First-principles data

La2Pd4InAl (P-3m1), (10-10) surface, 3.9 Å film by DFT-r2SCAN → density of states within about 0.2 eV of the Fermi energy 0.706 states/eV per atom
tetragonal RuPdGa2 (110) surface (P4/mmm), thickness t = 4.3 Å by r²SCAN+SOC (remark: doubtful) → density of states within about 0.2 eV of the Fermi energy 0.786 states/eV per atom
hexagonal TiCo3 (0001) surface (P63/mmc), thickness t = 18.5 Å by DFT-PBEsol → density of states within about 0.2 eV of the Fermi energy 1.209 states/eV per atom, degree of spin polarisation around E_F -50.28 %, maximum local spin moment 1.291 μ_B
CrB-type niobium monoboride (100) surface, thickness t = 8.2 Å by DFT-r2SCAN → density of states within about 0.2 eV of the Fermi energy 0.524 states/eV per atom
tetragonal CaCu4Zn2 (101) surface (I4/mmm), thickness t = 11.7 Å by DFT-PBEsol (remark: doubtful) → density of states within about 0.2 eV of the Fermi energy 0.319 states/eV per atom
CaIr2B2, thin (010)-oriented layer, ≈9 Å thick, Ca → Sr substitution at the outermost Ca sites by DFT-PBEsol → density of states within about 0.2 eV of the Fermi energy 0.416 states/eV per atom
Po (Pm-3m), (311) surface, 6.0 Å film by DFT-r2SCAN → density of states within about 0.2 eV of the Fermi energy 0.305 states/eV per atom
tetragonal TaRu3Al2 (110) surface (P4/mmm), thickness t = 8.7 Å by HISS+SOC (remark: doubtful) → density of states within about 0.2 eV of the Fermi energy 0.386 states/eV per atom